Calculated properties

We ran rigid-ion Morse (force field) on the Sc2O3 (0001) surface (space group R-3c, no. 167) (4.8 Å thick film) and found that its surface energy per unit area is 1.83 J/m^2.

We ran DFT-PBE on the (100) surface of SrNi2As2 (space group I4/mmm) (6.2 Å film) and found that its surface energy per unit area is 0.89 J/m^2.

We ran PET-OMat-S (machine-learned potential) on the CdGa4As4S (11-20) surface (space group R3m, no. 160) (6.0 Å thick film) and found that its surface energy per unit area is 0.53 J/m^2.

When the FeB-type HfSi (100) surface (3.5 Å thick film) is calculated with DFT-PBE, the surface energy per unit area is 2.36 J/m^2.

We ran DFT (LDA) on the C3Si (11-20) surface (space group R3m, no. 160) (8.5 Å thick film) (remark: doubtful: it includes the strain energy of another functional's geometry) and found that its surface energy per unit area is 2.28 J/m^2.

We ran AM05 on the (001) surface of SrSi2 (space group P4132) (6.6 Å film) (remark: doubtful: it includes the strain energy of another functional's geometry) and found that its surface energy per unit area is 0.93 J/m^2.

We ran DFT-PBEsol on the ferroelectric LiTaO3 (11-20) surface (space group R3c, no. 161) (7.7 Å thick film) and found that its surface energy per unit area is 1.46 J/m^2.

We ran DFT-PBE on the (111) surface of PtIn2 (space group Fm-3m) (11.2 Å film) and found that its surface energy per unit area is 0.73 J/m^2.

We ran DFT (r2SCAN) on the (010) surface of ZrO2 (space group Pca21) (5.1 Å film) and found that its surface energy per unit area is 1.72 J/m^2. In the lab, ZrO2 (phase not stated) shows a mean surface energy of 0.6 J/m².

We ran DFT-PBEsol on the (010) facet of demicheleite-(I) (BiSI) (6.2 Å thick film) and found that its surface energy per unit area is 0.44 J/m^2.

We ran LDA+U on the cuprite Cu2O (111) surface (5.0 Å thick film) (remark: doubtful: it includes the strain energy of another functional's geometry) and found that its surface energy per unit area is 1.07 J/m^2.

We ran DFT-PBE on the BeZnO2 (11-20) surface (space group P3m1, no. 156) (5.9 Å thick film) and found that its surface energy per unit area is 0.47 J/m^2.

We ran DFT (LDA) on the (110) surface of MgCuSn (space group F-43m) (6.5 Å film) (remark: doubtful: it includes the strain energy of another functional's geometry) and found that its surface energy per unit area is 1.07 J/m^2.

We ran PET-OMat-S (machine-learned potential) on the (100) surface of YNi2B2C (space group I4/mmm) (7.0 Å film) and found that its surface energy per unit area is 2.04 J/m^2.

We ran r2SCAN+rVV10 on the ordered Sc0.5Al0.5N (010) surface (space group Pna2_1, no. 33) (6.8 Å thick film) and found that its surface energy per unit area is 2.07 J/m^2.

We ran MACE-MPA-0 (machine-learned potential) on the (001) surface of Ni3In2Bi2 (space group C2/m) (5.1 Å film) and found that its surface energy per unit area is 0.30 J/m^2.

We ran PET-OMat-S (machine-learned potential) on the RuCo3Ni2 (110) surface (space group Pmmm, no. 47) (8.1 Å thick film) and found that its surface energy per unit area is 2.05 J/m^2.

We ran PET-OMAD-S (machine-learned potential) on the CuPt-ordered GaAs0.5Sb0.5 (11-20) surface (space group R3m, no. 160) (8.5 Å thick film) and found that its surface energy per unit area is 0.52 J/m^2.

We ran PET-OMat-S (machine-learned potential) on the MnP-type NiGe (100) surface (7.9 Å thick film) and found that its surface energy per unit area is 1.63 J/m^2.

We ran MACE-MPA-0 (machine-learned potential) on the ordered NiGe0.5Si0.5 (100) surface (space group P2_1, no. 4) (9.3 Å thick film) and found that its surface energy per unit area is 0.72 J/m^2.

We ran SevenNet-l3i5 (machine-learned potential) on the MnCoB2 (100) surface (space group Pmn2_1, no. 31) (7.6 Å thick film) and found that its surface energy per unit area is 2.64 J/m^2.

We ran PW91 on the α-Li3Sb (0001) surface (8.3 Å thick film) (remark: doubtful: it includes the strain energy of another functional's geometry) and found that its surface energy per unit area is 0.36 J/m^2.

We ran PET-OMat-S+D3(BJ) (machine-learned potential) on the AgTaS3 (001) surface (space group Pnma, no. 62) (18.4 Å thick film) and found that its surface energy per unit area is 0.32 J/m^2.

We ran DFT (r2SCAN) on the TiSi (010) surface (space group Cmmm, no. 65) (6.2 Å thick film) (remark: doubtful: it includes the strain energy of another functional's geometry) and found that its surface energy per unit area is 1.12 J/m^2.